compound, symmetry, case, method, remark, result
orthorhombic LiInGeO₄, Pnma, conduction electrons, r²SCAN with spin–orbit coupling, -, Seebeck coefficient at 900 K and a carrier concentration of 1e+18 cm⁻³ -500 uV/K; Seebeck coefficient at 900 K and a carrier concentration of 1e+19 cm⁻³ -304 uV/K; Seebeck coefficient at 900 K and a carrier concentration of 1e+20 cm⁻³ -130 uV/K
triclinic magnesium pyroborate, P-1, valence-band holes, r²SCAN with spin–orbit coupling, "The holes are so heavy that they may hop rather than move in bands, which the calculation assumes", Seebeck coefficient at 900 K and a carrier concentration of 1e+18 cm⁻³ 822 uV/K; Seebeck coefficient at 900 K and a carrier concentration of 1e+19 cm⁻³ 624 uV/K; Seebeck coefficient at 900 K and a carrier concentration of 1e+20 cm⁻³ 425 uV/K; Seebeck coefficient at 900 K and a carrier concentration of 1e+21 cm⁻³ 226 uV/K